{"formula": "hafnium zirconium selenide HfZr2Se6", "sg": "P-31m", "xc": "r2SCAN+rVV10", "energy above the convex hull [meV per atom]": 0.0, "cohesive energy [eV/atom]": 5.43, "calculated density [g/cm^3]": 6.04, "formation enthalpy with spin-orbit coupling [eV/atom]": -1.560}
{"formula": "EuIF", "sg": "P4/nmm", "xc": "r2SCAN+rVV10", "energy above the convex hull [meV per atom]": 0.0, "cohesive energy [eV/atom]": 4.65, "calculated density [g/cm^3]": 6.40, "formation enthalpy with spin-orbit coupling [eV/atom]": -3.055}